First-principles data

DFT (r2SCAN) gives HfTiN2 in P4/mmm a DOS near E$_{F}$ (about ±0.4 eV) of 0.396 states/eV per atom.
WC predicts that cubic GePb(110) in F$\bar{4}$3m, cubic (11.4 Å thick film) (remark: doubtful) has a DOS near E$_{F}$ (about ±0.2 eV) of 0.276 states/eV per atom.
DFT-PBE gives a neutral Se vacancy in rock-salt PbSe in Fm-3m (32-atom cell) a mean outward relaxation of the nearest neighbours around the defect of -0.060 angstrom and a largest atomic shift in the host crystal of 0.060 angstrom.
vdW-DF-cx predicts that tetragonal MoNi(101) in P4/mmm, tetragonal (10.7 Å thick film) has a workfunction of 4.77 eV.